First-principles data

Compound; Symmetry; Theory; net magnetization [Bohr magnetons per atom]
orthorhombic HfFe₄Si₂; Pnnm; r²SCAN; 0.0